Calculated properties

formula  symmetry  theory  remark  result
tetragonal CaGa₂SnN₄  I4̄2m  HSE  -  computed least direct gap 2.23 eV
rhombohedral NiVF₆  R3̄  LDA+U  -  twist of the spin spiral, by the generalised Bloch theorem 0 ° per nm
trigonal CsK₂PrSb₂O₆  P3̄m1  r2SCAN+rVV10  4f moments left out  net moment 0.00 μB/atom
orthorhombic SbSeBr  Pnma  HSE  -  computed least direct gap 2.15 eV